Q: What does HSE06 on r²SCAN geometries give for an In atom (neighbours O at 2.11, 2.15, 2.18, 2.29 and 2.55 Å; nearest metal In at 2.83 Å; 4.73 Å from the defect) with the most spin in its sphere at an O vacancy holding one H (charge 0; as H on metal; the missing O was bonded to 1 In, 1 Ga and 1 Zn; nearest metals Zn at 1.4 Å, Ga at 2.0 Å, In at 3.0 Å, In at 3.2 Å and Ga at 3.3 Å) in amorphous phase of InGaZnO₄ (270 K/ps quench) (remark: not checked against measurements; a learned potential made the glass; it may ionize in a larger cell; this method's Ga and In couplings were 30 to 70% too small in two measured radicals; the isotropic part lacks core polarization; this form is never the stable one in HSE06)?
A: The isotropic ¹¹⁵In hyperfine coupling is 3361 MHz, the principal ¹¹⁵In hyperfine value (smallest in size) is 3281 MHz, the principal ¹¹⁵In hyperfine value (middle in size) is 3284 MHz and the principal ¹¹⁵In hyperfine value (largest in size) is 3519 MHz.

Task: estimate the LAK on r²SCAN geometries result for a Ga atom (bonded to 4 O; 3.57 Å from the defect) at an O vacancy (charge 0; the missing O was bonded to 3 Ga; nearest metals Ga at 1.1 Å, Ga at 1.7 Å, Ga at 2.6 Å, Ga at 3.1 Å and Ga at 3.5 Å) in amorphous form of Ga₂O₃ (remark: such values missed their lab check; a learned potential made the glass).
Answer: quadrupole coupling C_Q of ⁷¹Ga 17.2 MHz